Simulation summary

At the transition-state theory on optB88-vdW//r²SCAN+rVV10 level, dimethylbis(methylcyclopentadienyl)hafnium adsorbed on a full inhibitor layer of butanethiol (bound by BuSH → C4H9S* + ½ H2; 5.7 per nm²) on bare Ru(0001) (1.57 nm² cell, gas at 10 Pa) (remark: not checked against measurements; with estimated vibrations) shows a log10 of the equilibrium fractional coverage by the intact molecule, ignoring reactions (250 °C) of -7.7. According to transition-state theory on optB88-vdW//r²SCAN+rVV10, trichloro(cyclopentadienyl)hafnium adsorbed on a full inhibitor layer of aniline (bound by aniline + OH* → C6H6N* + H2O; 4.2 per nm²), less one molecule per cell, on OH-terminated amorphous HfO₂ (6.7 OH nm⁻²) (lateral cell area 1.19 nm², under 10 Pa of gas) (remark: not checked against measurements; one patch of a glass that a learned potential made; with estimated vibrations) has a log10 of the equilibrium fractional coverage by the intact molecule, ignoring reactions (250 °C) of -5.6.